First-principles data

| Compound | Case | Functional | Result |
|---|---|---|---|
| first intermediate in the aqueous cleavage of the Si-N bond of Si(NHSiH3)2(OH)-NHSiH3 (a cluster model of silicon nitride) by water (helped by H2PO4⁻) | 3 further explicit waters, etchant at 1 mol/L, associative path; at this point: adduct | B3LYP-D4/C-PCM | r(Si–N_leaving) 2.056 Å |
| the first transition state in the aqueous cleavage of the Si-N bond of Si(CH2SiH3)(OH)2-NHSiH3 (a cluster model of SiCN) by HF2⁻ | 3 further explicit waters, etchant at 1 mol/L, associative path; at this point: Si-F forms | B3LYP-D4/C-PCM | r(Si–N_leaving) 1.892 Å; imaginary frequency (absolute value) 159 cm-1; forming Si–F bond distance 2.430 Å; angle of the bond being formed to the leaving-group bond 166 degrees |
| third intermediate in the aqueous cleavage of the Si-N bond of Si(NH2)3-NHSiH3 (a cluster model of silicon nitride) by water (helped by HF) | 3 further explicit waters, etchant at 1 mol/L, associative path; at this point: adduct | B3LYP-D4/C-PCM | r(Si–N_leaving) 2.011 Å; new Si–O bond length 1.660 Å; angle θ between the newly formed bond and the bond to the leaving group (LG) 88 degrees |
| the third transition state in the aqueous cleavage of the Si-N bond of Si(NH2)2F-NHSiH3 (a cluster model of silicon nitride) by H2SO4 | 3 further explicit waters, etchant at 1 mol/L, its parts already together, associative path; at this point: H transfer | B3LYP-D4/C-PCM | r(Si–N_leaving) 1.699 Å; imaginary frequency (absolute value) 717 cm-1 |
| first-formed intermediate en route to Si-N bond rupture when H3PO4 attacks Si(NH2)(OH)2-NH2 (a cluster representing silicon nitride) in water | 3 further explicit waters, etchant at 1 mol/L, associative path; at this point: adduct | B3LYP-D4/C-PCM | r(Si–N_leaving) 1.966 Å |
| the second transition state in the aqueous cleavage of the Si-N bond of Si(NH2)2F-NH2 (a cluster model of silicon nitride) by water | 3 further explicit waters, in pure water, associative path; at this point: 3 H transfers | B3LYP-D4/C-PCM | r(Si–N_leaving) 1.780 Å; imaginary frequency (absolute value) 635 cm-1 |
| third transition state in the aqueous cleavage of the Si-N bond of SiF-NH at a corner of the cage Si4(NH)6, whose other corners bear H (a cluster model of silicon nitride) by OH⁻ | 3 further explicit waters, etchant at 1 mol/L, associative path; at this point: Si-N breaks | B3LYP-D4/C-PCM | r(Si–N_leaving) 2.396 Å; imaginary frequency (absolute value) 127 cm-1 |
| first transition state in the aqueous cleavage of the Si-N bond of Si(NH2)3-N(SiH3)2 (a cluster model of silicon nitride) by HF2⁻ with NH4⁺ | 3 further explicit waters, etchant at 1 mol/L, its parts already together, associative path; at this point: Si-F forms | B3LYP-D4/C-PCM | r(Si–N_leaving) 1.725 Å; imaginary frequency (absolute value) 94 cm-1; forming Si–F bond distance 2.420 Å; angle of the bond being formed to the leaving-group bond 78 degrees |
| third intermediate in the aqueous cleavage of the Si-N bond of Si(NHSiH3)(OSiH3)(OH)-NHSiH3 (a cluster model of silicon oxynitride) by acid hydrolysis with H3O⁺ | 3 further explicit waters, etchant at 1 mol/L, associative path; at this point: adduct | B3LYP-D4/C-PCM | r(Si–N_leaving) 1.994 Å |
| first transition state in the aqueous cleavage of the Si-N bond of SiH3-NHSiH3 (a cluster model of hydrogen-rich nitride or polysilazane) by HF with H3O⁺ | 3 further explicit waters, etchant at 1 mol/L, its parts already together, associative path; at this point: Si-F forms and H transfer | B3LYP-D4/C-PCM | r(Si–N_leaving) 1.912 Å; imaginary frequency (absolute value) 185 cm-1; forming Si–F bond distance 2.205 Å; angle of the bond being formed to the leaving-group bond 172 degrees |
| fourth transition state in the aqueous cleavage of the Si-N bond of Si(NH2)2F-NHSiH3 (a cluster model of silicon nitride) by H2F3⁻ | 3 further explicit waters, etchant at 1 mol/L, associative path; at this point: 2 H transfers | B3LYP-D4/C-PCM | r(Si–N_leaving) 1.780 Å; imaginary frequency (absolute value) 493 cm-1 |
| first intermediate in the aqueous cleavage of the Si-N bond of Si(NH2)3-NHSi(CH3)3 (a cluster model of SiCN) by water | 3 further explicit waters, in pure water, associative path; at this point: adduct | B3LYP-D4/C-PCM | r(Si–N_leaving) 1.741 Å; new Si–O bond length 1.748 Å; angle θ between the newly formed bond and the bond to the leaving group (LG) 97 degrees |
| third intermediate in the aqueous cleavage of the Si-N bond of Si(NHSiH3)F2-NHSiH3 (a cluster model of silicon nitride) by HF2⁻ | 3 further explicit waters, etchant at 1 mol/L, associative path; at this point: adduct | B3LYP-D4/C-PCM | r(Si–N_leaving) 1.798 Å |
| TS1 of Si(NHSiH3)(NH2)2-NHSiH3 + H2O (silicon nitride cluster model, Si–N cleavage, H3PO4-assisted, aq.) | 3 further explicit waters, etchant at 1 mol/L, associative path; at this point: Si-O forms | B3LYP-D4/C-PCM | r(Si–N_leaving) 1.694 Å; imaginary frequency (absolute value) 46 cm-1; forming Si–O bond distance 2.708 Å; angle of the bond being formed to the leaving-group bond 81 degrees |
| third intermediate in the aqueous cleavage of the Si-N bond of Si(OH)-NH at a corner of the cage Si4(NH)6, whose other corners bear H (a cluster model of silicon nitride) by water (helped by H3PO4) | 3 further explicit waters, etchant at 1 mol/L, associative path; at this point: adduct | B3LYP-D4/C-PCM | r(Si–N_leaving) 2.000 Å |
| gas-phase reaction Si(CH3)3(NHSi(CH3)3) + SiF(OSiH3)3 → SiF(CH3)3 + Si(CH3)3(NHSi(OSiH3)3) | second reactant: a molecular model of a fluoride; surface modeled: silica | ωB97X-D3(BJ) | first reactant's reacting Si–N bond length 1.73 Å; Mayer bond order (MBO) of the reactive Si–N bond in the first reactant 1.08; Hirshfeld charge q(Si) at the first reactant's reaction site 0.42 e; d(Si–F) of the reacting bond in the second reactant 1.58 Å; Mayer bond order (MBO) of the reactive Si–F bond in the second reactant 1.22; Hirshfeld atomic charge of Si at the reaction center in reactant 2 0.63 e |